DFT results

Formula; Space group; Case; Functional; Remark; Result
Co3Si; #194; vanadium at the cobalt position, 1 of 18 replaced; HSE06 hybrid DFT; -; density of states within about 0.4 eV of the Fermi level 0.464 states/eV per atom
AlNiRhY2; #44; (100) surface plane, 8.2-Å-thick slab; DFT-LDA; doubtful: it includes the strain energy of another functional's geometry; surface energy 1.63 J/m2
Ni2Cu2Au5; #44; -; DFT (PBEsol); -; volume 14.3 Å³/atom
Zn4VTi; #123; (110) surface plane, 3.8-Å-thick slab; DFT (PBEsol); -; net moment 0.24 μB/atom
Al6Au3Sr2; #157; calcium at the strontium position (Ca_Sr), 1 of 6 replaced; AM05; -; density of states within about 0.4 eV of the Fermi level 0.415 states/eV per atom
Ga7AlSe7S; P3m1; neutral Ga-on-Se antisite (site 6 of 7), 48-atom cell; HSE06+D3(BJ); doubtful: the k-mesh, or the interpolation on it, may be too coarse; "calculated widest gap near the Fermi level 0.770 eV; net spin moment of the cell 0.500 μB; largest spin moment on one atom 0.098 μB"
La2Y2Sb3Bi; #139; -; r2SCAN meta-GGA; -; energy of formation -1.38 eV/atom
CuHf6Te2; -; film with its surfaces parallel to the (10-10) planes, about 13 Å thick, orientation given in the ordered crystal's axes, with tin in place of the outermost hafnium; r2SCAN meta-GGA; -; density of states within about 0.2 eV of the Fermi level 0.572 states/eV per atom
Pd6Ba2BSb; #12; neutral barium vacancy (V_Ba), 30-atom cell, μi = μi(pure element); MS0; doubtful: it includes the strain energy of another functional's geometry; defect formation energy 3.53 eV
YbH2O2Cl; #11; selenium at the chlorine position (Se_Cl), 1 of 4 replaced; r2SCAN meta-GGA; doubtful; density of states within about 0.4 eV of the Fermi level 2.296 states/eV per atom
Ni6RhCoRu8; #8; -; r2SCAN meta-GGA; -; net moment 0.14 μB/atom
InBN2; #122; phosphorus at the nitrogen position (P_N), 1 of 16 replaced; HSE06 hybrid DFT; -; "calculated widest gap near the Fermi level 2.312 eV; calculated gap between filled and empty levels 2.312 eV"
Ba2O; #129; (100) surface plane, 5.1-Å-thick slab; MS-PBEl; doubtful: it includes the strain energy of another functional's geometry; surface energy 0.18 J/m2
CdTlSbBr6; #149; (11-20) surface plane, 14.3-Å-thick slab; rev-vdW-DF2; -; electron affinity 3.86 eV
orthorhombic perovskite yttrium scandate; -; -; HSE06 hybrid DFT; -; energy of formation -3.72 eV/atom
AuPd2Ba; #166; (10-10) surface plane, 6.7-Å-thick slab; r2SCAN+SOC; -; work function 3.25 eV
Al2In4NP5; #6; cadmium at the aluminum position (Cd_Al) (site 2 of 2), 1 of 4 replaced; PET-OMat-S (machine-learned potential); -; substitution energy 1.72 eV
Mo8VNbSi6; #5; neutral silicon vacancy (Vac_Si) (next to 8 Mo and 2 Si), 32 atoms per supercell; HSE06 hybrid DFT; -; density of states within about 0.4 eV of the Fermi level 0.511 states/eV per atom
Ti2Ir2Co2ZnGa; P-4m2; -; r2SCAN meta-GGA; -; "density of states within about 0.4 eV of the Fermi level 0.349 states/eV per atom; spin polarisation near the Fermi level 49.95 %; largest spin moment on one atom 1.114 μB"
RhTlFr2F6; #225; zinc at the thallium position (Zn_Tl), 1 of 4 replaced; HSE06 hybrid DFT; doubtful: it includes the strain energy of another functional's geometry; substitution energy 2.22 eV
Ba2Pd4As3Bi; #21; copper at the palladium position (Cu_Pd) (site 2 of 3), 1 of 12 replaced; r2SCAN+SOC; doubtful: it includes the strain energy of another functional's geometry; substitution energy 0.54 eV
InZrSc; #107; (100) surface plane, 8.2-Å-thick slab; DFT-LDA; -; work function 2.81 eV
CuLaO3; #167; yttrium at the lanthanum position (Y_La), 1 of 8 replaced; r2SCAN meta-GGA; -; substitution energy 0.42 eV
AgCo; #156; (11-20) surface plane, 8.1-Å-thick slab; r2SCAN meta-GGA; -; "density of states within about 0.2 eV of the Fermi level 0.523 states/eV per atom; spin polarisation near the Fermi level -47.25 %; largest spin moment on one atom 2.137 μB"
VIn2AlO6; R3; -; r2SCAN+rVV10; -; largest spin moment on one atom 1.630 μB
AlNiIrZr; #216; -; PBEsol+DMFT; -; "largest lasting moment of a d shell in the paramagnet 0.140 μB; largest instantaneous moment of a d shell 1.018 μB"
Y3MgO; #12; carbon at the oxygen position (C_O), 1 of 7 replaced; r2SCAN meta-GGA; -; "lattice constant a 6.874 Å; lattice constant b 6.874 Å; lattice constant c 4.861 Å; mean distance from the doped site to its 6 nearest neighbours 2.424 Å; change in volume per atom 1.588 %"
Ga3NiCo2; #123; (110) surface plane, 5.9-Å-thick slab; HSE06 hybrid DFT; -; work function 4.76 eV
AgGeTaO5; #15; neutral silver vacancy (V_Ag), 32 atoms per supercell; r2SCAN meta-GGA; -; "calculated widest gap near the Fermi level 2.813 eV; calculated gap between filled and empty levels 0.000 eV"
ordered In0.625Ga0.375Se0.5S0.5; #1; bromine at the selenium position (Br_Se) (site 2 of 4), 1 of 8 replaced; rVV10; doubtful; substitution energy 0.40 eV
HgIn4P4S; R3m; (11-20) surface, 4.2 Å film; N12-SX; -; ionization energy 5.82 eV
SnZn2Mg3; #123; (110) surface plane, 9.4-Å-thick slab; r2SCAN meta-GGA; -; calculated band gap 0.00 eV